DFT results

Compound & Symmetry & Functional & Volume per atom [Å3/atom] \\
\hline
ZnAgY$_{4}$ & No. 123 & MACE-MPA-0 (machine-learned potential) & 27.1 \\